Simulation summary

aminated monoclinic HfO2(001), with 3.8 bridging NH2 and 3.8 bridging OH per nm², C atom (in C5HF6O2; bonded to O and 2 C; one of 2 alike) of reacted hexafluoroacetylacetone (enol) (split into C5HF6O2 (on Hf) and H (on O)), coverage 0.95 per nm² | PBEsol ΔSCF on r²SCAN+rVV10 geometries (remark: its lab check passed, but had no case like this; the surface is metastable, as it has a lower form; other products may be lower; less sure, as electrons probably drifted into a level that the hole pulls down) | C 1s binding energy (referenced to the vacuum level of the adsorbate-free surface, calibrated to one measured line) 291.77 eV